Simulation summary

BeS₃Se₂Zn₄ in R3m, #160 by PBEsol+D3(BJ) -> hole mass (harmonic mean over directions) 0.377 m_e
ordered BaGaTa₀.₅Nb₀.₅O₅ in P1̄, #2 by r2SCAN+D3(BJ) (remark: doubtful: it includes the strain energy of another functional's geometry) -> energy of mixing from BaGaTaO5 and BaGaNbO5 in the C2/c structure -2.060 meV/atom